Relaxed structures from a DFT study of Na on Zn's site in Zn4SeS3 (P-43m)

They can include metastable forms and reference structures, such as a clean host or a free molecule. Learned potentials proposed many of the starting structures, and made any amorphous part.

A periodic cell (NaS18Se6Zn23, net moment 1 μB), relaxed in DD-RSH-CAM:
48
Lattice="-5.4591 -5.4591 5.4591 -5.4591 5.4591 5.4591 -5.4591 0 -10.9182" pbc="T T T"
Zn -6.907 -1.453 -9.408
S -8.17 0.062 -8.194
Zn -9.495 -1.341 -6.871
Zn -6.837 1.433 -6.823
S -8.116 -2.628 -5.579
Se -5.421 0.009 -5.462
Se -10.905 0.017 -5.445
S -8.173 2.733 -5.411
Na -9.516 -4.104 -4.088
Zn -6.855 -1.39 -4.091
Zn -12.318 -1.348 -4.032
Zn -9.497 1.389 -4.045
S -5.472 -2.718 -2.715
S -11.018 -2.646 -2.671
S -8.178 -0.014 -2.724
S -2.706 -0.013 -2.725
S -13.634 0.065 -2.711
S -10.863 2.739 -2.73
S -5.395 2.692 -2.71
Zn -6.863 -4.081 -1.399
Zn -14.848 -1.453 -1.448
Zn -9.544 -1.396 -1.401
Zn -4.073 -1.399 -1.403
Zn -12.264 1.44 -1.38
Zn -6.855 1.395 -1.411
Zn -9.466 4.032 -1.347
S -8.17 -2.711 -0.008
Se -10.912 0.006 0.028
Se -5.445 0.016 -0.001
S -8.161 2.682 0.049
Zn -9.482 -4.055 1.375
Zn -12.258 -1.424 1.445
Zn -6.869 -1.369 1.384
Zn -9.536 1.4 1.434
Zn -4.042 1.417 1.377
Zn -6.837 4.05 1.39
S -5.451 -2.68 2.719
S -8.186 0.011 2.742
S -5.443 2.73 2.745
S -13.55 -0.13 2.823
Zn -6.912 -3.944 3.997
Zn -9.523 -1.378 4.067
Zn -6.847 1.389 4.076
Se -5.681 5.239 5.226
S -8.183 -2.69 5.471
Se -10.898 0.014 5.487
S -8.183 2.737 5.46
Zn -9.527 1.419 6.881

A periodic cell (NaS18Se6Zn23, charge +3), relaxed in DD-RSH-CAM:
48
Lattice="-5.4591 -5.4591 5.4591 -5.4591 5.4591 5.4591 -5.4591 0 -10.9182" pbc="T T T"
Zn -6.874 -1.418 -9.338
Zn -7.031 1.26 -6.903
Zn -9.502 -1.499 -6.83
Se -5.396 0.079 -5.6
S -8.162 -2.747 -5.485
S -8.313 2.643 -5.537
Zn -6.76 -1.337 -4.323
Se -10.401 -4.975 -4.224
Zn -9.611 1.276 -4.105
S -11.06 -3.195 -3.056
Na -8.443 -2.949 -2.882
S -5.468 -2.668 -2.78
S -13.568 -0.102 -2.793
S -8.166 -0.05 -2.824
S -2.781 -0.03 -2.809
S -10.956 2.592 -2.768
S -5.579 2.767 -2.805
Zn -6.876 1.394 -1.467
Zn -4.029 -1.388 -1.39
Zn -12.391 1.395 -1.404
Zn -9.631 3.888 -1.398
Zn -6.423 -3.755 -1.025
Zn -9.204 -0.94 -1.003
Se -5.531 -0.048 -0.074
S -8.188 -2.727 0.024
Se -11.031 0.026 0.05
S -8.236 2.665 -0.044
Zn -12.455 -1.485 1.252
Zn -4.176 1.337 1.326
Zn -6.941 4.034 1.321
Zn -9.614 -4.038 1.396
Zn -9.541 1.384 1.44
Zn -6.793 -1.387 1.468
S -14.088 -0.132 2.445
S -5.383 -2.826 2.689
S -2.887 -0.057 2.667
S -8.197 -0.02 2.715
S -5.559 2.708 2.657
Zn -7.079 -3.882 3.736
Zn -3.898 3.8 3.721
Zn -9.56 -1.436 3.946
Zn -6.88 1.376 4.062
S -8.283 -2.837 5.35
Se -5.494 -0.082 5.381
Se -10.85 -0.094 5.482
S -8.103 2.799 5.451
Zn -6.909 -1.503 6.648
Zn -9.388 1.36 6.801

A periodic cell (NaS18Se6Zn23, charge +2, net moment 1 μB), relaxed in DD-RSH-CAM:
48
Lattice="-5.4591 -5.4591 5.4591 -5.4591 5.4591 5.4591 -5.4591 0 -10.9182" pbc="T T T"
Zn -6.906 -1.423 -9.355
Zn -7.029 1.184 -6.802
Se -5.35 0.024 -5.563
S -8.15 -2.768 -5.539
S -8.2 2.687 -5.466
Se -11.027 -4.68 -4.677
Zn -6.708 -1.426 -4.257
Zn -9.559 1.335 -4.078
S -11.368 -3.155 -3.172
Na -8.777 -3.011 -3.035
S -8.116 -0.055 -2.841
S -10.855 2.734 -2.767
S -5.449 2.688 -2.817
S -2.686 -0.023 -2.689
Zn -6.82 1.412 -1.462
Zn -9.398 4.037 -1.457
Zn -4.069 -1.417 -1.402
Zn -12.269 1.444 -1.445
Zn -9.047 -0.963 -0.971
S -8.112 -2.821 -0.055
Se -5.523 -0.054 -0.037
Se -10.938 0.001 -0.027
S -8.165 2.68 -0.02
Zn -9.47 -4.089 1.401
Zn -6.837 -1.458 1.425
Zn -12.308 -1.428 1.378
Zn -9.525 1.413 1.401
Zn -4.196 1.365 1.373
Zn -6.883 4.056 1.364
S -5.47 -2.802 2.734
S -13.612 -0.061 2.658
S -2.909 -0.067 2.719
S -8.188 -0.019 2.692
S -10.925 2.718 2.713
S -5.519 2.737 2.749
Zn -3.824 3.809 3.802
Zn -9.592 -1.387 3.942
Zn -6.95 -3.954 4.046
Zn -12.198 1.218 4.017
Zn -4.099 -1.514 4.098
Zn -6.892 1.363 4.071
S -8.383 -2.75 5.389
Se -5.484 -0.049 5.437
Se -10.849 -0.045 5.499
S -8.122 2.787 5.469
Zn -7.073 -1.339 6.652
Zn -9.489 1.437 6.823
S -8.183 0.015 8.184
